Q: What does HSE06 on r2SCAN+rVV10 geometries give for a polar o-phase (Pca21) Hf0.5Zr0.5O2 (001) film with 6 layers of metal ions and vacuum on both sides (polar axis c, Hf and Zr in alternate planes, at -3% biaxial strain, with 1 × (OH⁻ added on the positive face and H⁺ added on the negative face) per 25 Å² cell) (remark: this method missed its lab check; sensitive to the arrangement of H; the k-mesh can miss a band edge)?
A: The ionisation energy I from bulk E_v at the surface with positive bound charge is 7.42 eV and the bulk-referenced IP on the negative side of the polarization is 8.01 eV.

Q: What does HSE06 on r2SCAN+rVV10 geometries give for a freestanding HfO2 membrane with (110) faces and 8 cation layers, derived from the monoclinic P21/c polymorph (ε_xx = ε_yy = +3%, clean slab) (remark: not checked against measurements; the k-mesh can miss a band edge)?
A: The IP (average of both sides) is 6.87 eV, the average electron affinity (EA) of the top and bottom surfaces is 1.68 eV and the calculated bandgap energy (counting any surface states) is 5.19 eV.

Q: What does r2SCAN+rVV10 give for a polar o-phase (Pca21) ZrO2 (101) film with 12 layers of metal ions and vacuum on both sides (polar direction c, 37 Å² surface cell with 1 F⁻ attached to the positive face and 1 O exchanged for F on the negative face) (remark: the same calculation in HSE06 missed its lab check; the k-mesh can miss a band edge)?
A: The ionisation energy I from bulk E_v at the surface with positive bound charge is 6.84 eV and the bulk-referenced IP on the negative side of the polarization is 7.38 eV.